Simulation summary

| formula | space group | system | method | volume per atom [Å^3/atom] |
|---|---|---|---|---|
| monoclinic TaPt₅ | No. 12 | +1.5% isotropic strain within the (001) plane | r²SCAN | 15.7 |